First-principles data

Al12NiRu (Amm2, No. 38), neutral Ni interstitial, cell size N_atoms = 28; LDA; mean density of states in a window of roughly ±0.4 eV centred on E_F 0.397 states/eV per atom
CsSrF3 (Pm-3m), Ba substituting for Sr, 1 in 8; r2SCAN; a-axis lattice constant 4.803 Å; average distance from the dopant site to its 6 nearest neighbors 2.484 Å; ΔV/V (per-atom volumes) 2.477 %